NH₂/NH-terminated amorphous Si₃N₄ (4.3 NH₂/nm², 4.3 NH/nm²), reaction Mo(CO)6 → MoC6O6(NH2)* (in which the surface's Si-N bond parts, with what it took from the surface in brackets) at a full inhibitor layer of CF3COOH (bound by CF3COOH + NH2* → C2O2F3* + NH3; 3.4 per nm²), less one molecule per cell,, surface cell area 1.16 nm² by r²SCAN+rVV10 (remark: one patch of a glass that a learned potential made; the slab has a lower form) → length of the reacting O–Si bond in the transition-state structure 2.16 Å, length of the reacting C–N bond in the transition-state structure 1.47 Å, length of the reacting Si–N bond in the transition-state structure 1.94 Å